When HCO adsorbed on Ru(0001) already carrying 9.8 O adatoms per square nanometre (1.02 nm² surface supercell) is calculated with rev-vdW-DF2, the d_min(C–Ru), adsorbate C to surface Ru is 2.16 Å, the d_min(O–Ru), adsorbate O to surface Ru is 2.08 Å, the C–H bond length in the adsorbate is 1.11 Å and the C–O bond length in the adsorbate is 1.28 Å.

When Ni on Zr's site at the coherent twin boundary through the cations on (111) in ZrN (space group Fm-3m) is calculated with PBEsol on r2SCAN geometries (remark: not checked against measurements; the reference site may not be converged; a lower structure may be missing), the segregation energy at the site closest to the fault plane (negative = bound) is 0.294 eV and the segregation energy at the lowest-energy site near the fault (negative = bound) is 0.125 eV.

We ran HSE06 on r2SCAN geometries on an extra Au atom in organosilicate glass (SiCOH) with CH2 as a quarter of its bridges (charge +1, Fermi level at mid-gap, mean over cells' lowest sites) (remark: not checked against measurements; the glass is a bond-switching model) and found that its solution energy (atomic Au reference) is 0.38 eV.

We ran r²SCAN on O trapped at a vacancy of V in VC (space group Fm-3m) (O next to 5 V, host C displaced off the lattice sites) (remark: run without spin, though r2SCAN would give the crystal moments) and found that its partial charge on oxygen from Bader analysis is -1.25 e and its O Bader volume is 10.0 Å³.

We ran r²SCAN on the substitutional Ta-S pair (both on Cu sites) in Cu (space group Fm-3m, No. 225) (cell with 108 lattice sites, actual separation 2.46 Å, nominal site separation 2.53 Å, 4 mutual host neighbours) and found that its change in total relaxation volume on association of the two defects is -0.2 Å³, its maximum host-atom displacement is 0.18 Å, its partial charge on tantalum from Bader analysis is 1.23 e, its d_min(Ta-Cu) is 2.59 Å, its offset Δr(Ta) from the lattice site is 0.15 Å and its partial charge on sulfur from Bader analysis is -0.83 e.

When the reaction Mg-O + NH3 → Mg-NH2 + H-O of one molecule with one Mg-O bond in CaMgSi₂O₆ in non-crystalline form (at one 2.19 Å bond picked as typical, with the attacked Mg bonded to 6 O, and the leaving O to 1 Si, 2 Mg and 1 Ca at angles of 93°, 113° and 138° to the bond) is calculated with r2SCAN+rVV10 (remark: a learned potential made the glass; other bonds change too), the zero-point shift in the energy of the molecular precursor state at the bond (free gas and empty glass as reference) is 0.12 eV, the transition-state ΔZPE with respect to the free molecule and the bare glass is 0.00 eV and the zero-point contribution to the energy of reaction (referenced to the isolated molecule and pristine glass) is 0.10 eV.

When interstitial H in amorphous In-Si-Zn-O with an In:Si:Zn atomic ratio of 3:1:2 (site-averaged) is calculated with HSE (remark: a learned potential made the glass; not checked against measurements; leaves out levels buried in the valence band, so may be too shallow; some of its traps are shallow in r2SCAN, and may ionise in a larger cell), the filled Kohn–Sham defect state relative to the conduction-band bottom, charge -1, hydroxyl neighbouring two trapped electrons is -0.93 eV.

We ran r2SCAN+rVV10 on a surface W atom (bonded to O and 10 W, and to S of the adsorbate; 1.1 Å below the adsorbate-free surface's top heavy atom) beside reacted EtSH (split into C2H5S (on W) and H (on W)) on 0.5 ML O(3-fold hollow)/W(110)-(2×1) (adsorbed at an areal density of 0.88/nm²) (remark: other products may be lower) and found that its bond length d(W-O) is 2.10 Å, its length of the shortest tungsten–tungsten bond is 2.69 Å, its longest W–W bond length is 3.20 Å and its tungsten–sulfur bond distance to the adsorbate is 2.40 Å.

We ran PW6B95-D3(BJ)//ωB97X-D3(BJ) on the protonolysis reaction SiH₂Cl₂(g) + CH₃SH(g) → SiH₂ClSCH₃(g) + HCl(g) (remark: the same calculation in ωB97M-V missed its lab check on activation energies; part of the path wasn't followed, so the barrier may be higher) and found that its enthalpy of the singlet transition state relative to the separated reactants at 298 K is 89.0 kJ/mol.

When a C atom (bonded to 3 H and C) of intact adsorbed EtOH on pristine surface of amorphous HfO₂ (adsorbed at an areal density of 0.84/nm²) is calculated with HSE06 ΔSCF on r2SCAN+rVV10 geometries (remark: not checked against measurements; one small patch, and a learned potential made the glass; at best metastable, as a reacted form is lower), the C 1s BE shift relative to the free EtOH molecule (C bonded to 3 H and C) is -0.12 eV.

We ran optB86b-vdW on the intermediate state of parallel-stacked bilayer GaS midway between the AbbA BccB and AbbA CaaC configurations (P = 4 GPa along the layer normal, ABC notation starting at the bottom, uppercase for anion sites) (remark: not checked against measurements) and found that its stacking energy (enthalpy) relative to AbbA BccB is 43.36 meV per unit cell and its perpendicular distance between facing atomic planes of neighbouring layers is 2.805 Å.

We ran r2SCAN+rVV10 on a polar Pca2_1 Hf₀.₅Zr₀.₅O₂(001) slab between two CoAl(110) electrodes held at the same potential (8 cation planes thick, ordered alloy, CsCl-type CoAl strained to fit the film, abrupt single-domain model, polarization counted from cubic fluorite, polarized from bottom to top, with one O vacancy in the outermost layer at the bottom interface, one per 79 Å², neutral cell, planes counted from the interface that the polarization points away from) (remark: not checked against measurements; the electrode is strained by up to 6.9%) and found that its change in band position relative to the Fermi level in cation plane 1 on introducing the defect is 0.15 eV, its change in band position relative to the Fermi level in cation plane 2 on introducing the defect is 0.10 eV, its change in band position relative to the Fermi level in cation plane 3 on introducing the defect is 0.10 eV, its change in band position relative to the Fermi level in cation plane 4 on introducing the defect is 0.08 eV, its change in band position relative to the Fermi level in cation plane 5 on introducing the defect is 0.06 eV and its change in band position relative to the Fermi level in cation plane 6 on introducing the defect is 0.04 eV.

When the point defect Oᵢ in monoclinic ZrO₂ (space group P2₁/c, No. 14) (N↑ − N↓ equivalent to 1 μB at q = -1 and 0 μB at q = -2) is calculated with HISS + one-dimensional multiphonon theory with HSE06 coupling (remark: one charge is never the lowest (negative U); such values missed their lab check badly, and real capture can be far faster), the electron capture cross-section σn at 300 K via direct multiphonon emission, defect charge q = -1 before capture is 6e-20 cm².

We ran PBEsol on HSE06 geometries on a Ca_Y-Ge_Y pair in cubic Y₂O₃ (charge +1, spin 1/2, on the Y site with 6 O at a mean 2.28 Å and the Y site with 6 O at a mean 2.28 Å, about C1 symmetry, nucleus: Ca with 6 O at 2.32 to 2.60 Å, part of the defect, 2.38 Å from the atom with the most spin) and found that its ⁴³Ca quadrupolar coupling constant CQ is -4.21 MHz and its atomic spin population (Voronoi partitioning) is -0.004 electrons.

We ran r2SCAN with HSE06 band edges on the point defect Mg_Ga in luzonite-type AlGa₃As₄ (alloy with ordered site occupancies) (remark: this method missed its lab check) and found that its highest stable charge q is 0.00 e and its lowest stable defect charge state is -1 e.

We ran HSE on Sn on Ge's site in Ge4SeS3 (space group P-1) (an ordered alloy, on the 2i site with 3 S neighbours at a mean 2.44 Å) and found that its d_min(Sn–S), q = 0 is 2.63 Å and its off-center displacement of Sn (charge state 0) is 0.16 Å.

We ran LAK on r2SCAN geometries on a Ga atom (with a share of the trapped electrons; neighbours O at 1.89, 1.90 and 1.93 Å; nearest metal Ga at 2.52 Å; 4.05 Å from the defect) at an O vacancy holding one H (charge -1; as H on metal; the missing O was bonded to 3 Ga; nearest metals Ga at 2.0 Å, Ga at 2.0 Å, Ga at 2.6 Å, Ga at 2.7 Å and Ga at 3.0 Å) in am-Ga₂O₃ (remark: such values missed their lab check; a learned potential made the glass; metals trap two of the electrons) and found that its quadrupole interaction constant C_Q of the ⁷¹Ga nucleus is -19.6 MHz and its electric field gradient asymmetry parameter is 0.54.

We ran harmonic transition-state theory on r2SCAN+rVV10//rev-vdW-DF2 on the reaction MoO2F2* → MoO2F* + F* on Mo(110) precovered with 14.3 Zn per nm² (1.12 nm² cell) (remark: the same calculation in rev-vdW-DF2 missed its lab check on clean surfaces' barriers; may be too fast, as any rise to the separated fragments isn't counted) and found that its base-10 logarithm of the forward reaction rate constant in s⁻¹ at 200 °C is 7.4, its base-10 logarithm of the forward reaction rate constant in s⁻¹ at 300 °C is 8.5, its base-10 logarithm of the forward reaction rate constant in s⁻¹ at 400 °C is 9.3 and its log10 of the probability of reaction per surface impingement from the gas at 300 °C is 0.0.

We ran r2SCAN+rVV10 on a Cl atom (bonded to Hf, and to La of the surface) of intact adsorbed HfCl4 on hydroxylated hexagonal La₂O₃(0001) (10.0 OH/nm²) (adsorbed at an areal density of 0.83/nm²) (remark: one of several forms of this termination; the surface is metastable, as it has a lower form; a bond of the surface opens) and found that its bond length d(Cl-Hf) is 2.50 Å, its bond length between adsorbate Cl and surface La is 3.13 Å and its height above the topmost non-hydrogen atom of the adsorbate-free surface is 1.2 Å.

We ran r²SCAN on grain-boundary O in bcc Ta, S3 (112)[1-10] symmetric tilt boundary (solute coverage of one atom per 0.80 nm²) (remark: not checked against measurements; the host has moments that may be an artifact) and found that its E_seg^FS (interstitial site in bulk Ta → most stable site on either fracture surface, negative = bound) is -1.25 eV.

We ran LC-ωPBE on a threefold-coordinated Si atom (two Si neighbors, one O neighbor, one dangling bond) near the substrate interface in Si(001)/SiO₂/HfO₂ model 2 (0.5 Å into the Si from interface 4, the lower (001) face of Si against SiO2, total charge 0, reaction: Si• + H2 → Si-H + H) (remark: one path at one site in one model; the same calculation in HSE06 missed its lab check) and found that its total-energy change from separated reactants to separated products is 0.78 eV.

When a CuInP₂S₆-type monolayer of CuAlP₂Se₆ (P up, relaxed from a polar starting geometry) is calculated with HSE06 on r2SCAN+rVV10 geometries (remark: not checked against measurements; another form is lower than the polar one), the calculated electronic band gap is 2.4 eV.

We ran GGA-PBEsol on rock-salt CaO with 8 Sr for Ca in 16 formula units (one quasi-random cell, stress-free, space group P1, pseudocubic axes a ≤ b ≤ c, single domain at 0 K and fixed strain) (remark: the same calculation in r2SCAN+rVV10 missed its lab check) and found that its mean static relative permittivity is 22.2, its static dielectric constant along a is 23.0, its static dielectric tensor component εbb is 21.8 and its static relative permittivity along the c axis is 21.9.

We ran r²SCAN on VN (space group Fm-3m, No. 225) ((001)[110] shear loading, all other σij = 0) (remark: in r2SCAN the structure is unstable, or nearly so, even before it's strained; run without spin, though a magnetic state lies lower at the highest stress) and found that its shortest V–N bond length at peak stress among bonds present in the unstrained crystal is 2.02 Å and its maximum V–N bond length at peak stress (bonds as defined in the unstrained crystal) is 2.29 Å.